When amorphous TiZrCuNi (atomic ratio Ti:Zr:Cu:Ni = 45:27:22:6) is calculated with DFT-r2SCAN (remark: a learned potential made the glass; the density missed its lab check), the mean coordination by solid-angle shells is 12.250 and the mean bond length by solid-angle shells is 2.897 Å.
When amorphous FeZrCrB (atomic ratio Fe:Zr:Cr:B = 72:7:6:15) is calculated with DFT-r2SCAN (remark: a learned potential made the glass; the density missed its lab check), the mean coordination by solid-angle shells is 12.200 and the mean bond length by solid-angle shells is 2.555 Å.
We ran DFT-r2SCAN on amorphous CoNbY (atomic ratio Co:Nb:Y = 82:11:7) (remark: a learned potential made the glass; the density missed its lab check) and found that its mean coordination by solid-angle shells is 12.270 and its mean bond length by solid-angle shells is 2.626 Å.
When amorphous CoHfSiB (atomic ratio Co:Hf:Si:B = 67:17:9:7) is calculated with DFT-r2SCAN (remark: a learned potential made the glass; the density missed its lab check), the mean coordination by solid-angle shells is 12.065 and the mean bond length by solid-angle shells is 2.572 Å.
We ran DFT-r2SCAN on amorphous Co84Zr16 (remark: a learned potential made the glass; the density missed its lab check) and found that its mean coordination by solid-angle shells is 12.465 and its mean bond length by solid-angle shells is 2.615 Å.
When amorphous NiWZr (atomic ratio Ni:W:Zr = 85:8:7) is calculated with DFT-r2SCAN (remark: a learned potential made the glass; the density missed its lab check), the mean coordination by solid-angle shells is 12.140 and the mean bond length by solid-angle shells is 2.536 Å.